First-principles data

We ran r²SCAN+D3(BJ) on perovskite calcium metastannate (remark: without LO-TO splitting) and found that its ω_max(Γ) is 735 cm-1.

We ran Stillinger-Weber (force field) on ordered Cd0.6Hg0.4S (space group R3m, rhombohedral) (-2% uniaxial strain along [0001]) (remark: without LO-TO splitting) and found that its ω_max(Γ) is 381 cm-1.